We ran GGA-PBEsol on a Ni-on-Ga substitution in gallium nitride (net charge: -1, number of unpaired electrons: 2) (remark: from a small supercell, whose images affect the defect strongly) and found that its distance between Ni and its nearest N neighbour is 1.98 Å, its distance from Ni to each of its 2nd to 3rd closest N neighbors is 1.99 Å and its Ni–N distance (4th nearest N atom) is 1.99 Å.